Within SevenNet-0 (machine-learned potential), Sr substituting for Ba in BaPbZr2O6 (space group Pmm2) (1 in 4) is found to have a ΔE_sub of 0.15 eV.

A neutral N vacancy (site 3 of 4) in InSc3N4 (space group Pmm2) (32-atom cell) was studied in GGA-PBE (remark: doubtful), where its total magnetization of the cell equals 0.333 μB and its maximum spin magnetic moment on a single atom equals 0.015 μB.